At the DFT (PBEsol) level, triclinic scandium tantalum niobium oxide (Sc2TaNbO8) in P1 shows a mean distance from Nb to its 7 nearest neighbours of 2.060 Å.